[PBEsol ΔSCF on r2SCAN+rVV10 geometries] β-Si3N4(0001) slab terminated by 6.0 NH2 and 6.0 NH per square nanometer of surface, surface N atom (bonded to 2 H and Si, and to Al of the adsorbate; donating an H bond to N; level with the adsorbate-free surface's top heavy atom; one of 2 alike) beside the adsorbed product of the step N-H* + AlMe3 → N-AlMe2* + CH4, coverage 0.67 per nm² (remark: its lab check passed, but had no case like this; the product may have lower forms): core-level N 1s binding energy (from the vacuum level of the adsorbate-free surface, calibrated to one measured line) = 402.56 eV, core-level N 1s binding-energy shift (relative to the substrate's own line) = 2.01 eV
[HSE06 ΔSCF on r2SCAN+rVV10 geometries] (101) surface of α-cristobalite SiO2 with a single-silanol density of 4.9 nm⁻², N atom (in C8H22HfN3; bonded to 2 C and Hf; one of 2 alike) of the adsorbed product of the step O-Hf(NEt2)3* + NH3 → O-Hf(NH2)(NEt2)2* + HNEt2 (earlier: Hf(NEt2)4 binds at O-H and loses NEt2 as HNEt2), coverage 0.61 per nm² (remark: its lab check passed, but had no case like this; the product may have lower forms): core-level N 1s binding energy (from the vacuum level of the adsorbate-free surface, calibrated to one measured line) = 402.75 eV
[RPBE ΔSCF on r2SCAN+rVV10 geometries] pristine Mo(110), N atom (in C2H6N; bonded to 2 C, and to 2 Mo of the surface; one of 2 alike) of reacted Sn(NMe2)4 (split into C4H12N2Sn (on Mo) and 2 × C2H6N (on Mo)), coverage 0.89 per nm² (remark: its lab check passed, but had no case like this; other products may be lower): core-level N 1s binding energy (from the Fermi level, calibrated to one measured line) = 398.45 eV
[PBEsol ΔSCF on r2SCAN+rVV10 geometries] pristine p(2×2)-reconstructed Si(100) with buckled dimers, N atom (bonded to 3 H, and to Si of the surface) of intact adsorbed NH3, coverage 0.85 per nm²: core-level N 1s binding energy (from the vacuum level of the adsorbate-free surface, calibrated to one measured line) = 406.69 eV
[PBEsol ΔSCF on r2SCAN+rVV10 geometries] bare RuAl(110) surface, N atom (in C4H12N2Si; bonded to 2 C and Si) of reacted SiH2(NMe2)2 (split into C4H12N2Si (on Al and Ru) and 2 × H (on Ru)), coverage 1.00 per nm² (remark: its lab check passed, but had no case like this; other products may be lower): core-level N 1s binding energy (from the Fermi level, calibrated to one measured line) = 398.35 eV
[PBEsol ΔSCF on r2SCAN+rVV10 geometries] gaseous N,N'-diisopropylformamidine (HiPr-fmd), N atom (bonded to 2 C), isolated molecule: core-level N 1s binding energy (from the vacuum level, calibrated to one measured line) = 403.20 eV, core-level N 1s binding-energy shift (relative to N bonded to 3 H in gaseous NH3) = -2.32 eV
[PBEsol ΔSCF on r2SCAN+rVV10 geometries] bare AlN(10-10) surface, surface N atom (bonded to 2 Al, and to S of the adsorbate; 0.4 Å above the adsorbate-free surface's top heavy atom) beside reacted SF6 (split into F3S (on N) and 3 × F (on Al)), coverage 1.08 per nm² (remark: its lab check passed, but had no case like this; other products may be lower; less sure, as electrons probably drifted into a level that the hole pulls down): core-level N 1s binding energy (from the vacuum level of the adsorbate-free surface, calibrated to one measured line) = 405.21 eV, core-level N 1s binding-energy shift (relative to the substrate's own line) = 3.85 eV
[HSE06 ΔSCF on r2SCAN+rVV10 geometries] OH-terminated m-ZrO2(-111) (4.5 bridging OH nm⁻²), N atom (in C4H12NSi; bonded to 2 C and Si, and to Zr of the surface) of the adsorbed product of the step O-H* + SiH2(NEt2)2 → O-SiH2(NEt2)* + HNEt2, coverage 0.75 per nm² (remark: its lab check passed, but had no case like this; the product may have lower forms): core-level N 1s binding energy (from the vacuum level of the adsorbate-free surface, calibrated to one measured line) = 403.61 eV